Calculated properties

monoclinic MgSn<sub>3</sub>O<sub>4</sub> (Cm, no. 8), under 5 GPa; MACE-MPA-0 (machine-learned potential); average volume per atom: 16.0 A^3/atom
ZrW5N6 (P-31m); PET-OMAD-S (machine-learned potential); average volume per atom: 10.3 A^3/atom
tetragonal Ga<sub>4</sub>PBi<sub>2</sub>Sb (I-42m, no. 121), under 1.5 GPa; r2SCAN; average volume per atom: 27.1 A^3/atom
orthorhombic ordered In<sub>0.5</sub>Ga<sub>0.5</sub>Te (I222, no. 23), (010) in-plane biaxial strain of +2%; PET-OMat-S (machine-learned potential); average volume per atom: 32.0 A^3/atom